First-principles data

Task: estimate the r2SCAN+rVV10 on rescaled PBEsol geometries result for an atomic Cl adsorbate on the (110)-oriented surface of molybdenum in Im3̄m (unreconstructed vicinal (5 4 1̄) face with terraces 11.5 Å across, ledges along [11̄1] decorated with one Cl per 8.1 Å, each binding to 2 Mo of the edge row) (remark: not checked against measurements).
Answer: energy relative to the most stable terrace site -0.38 eV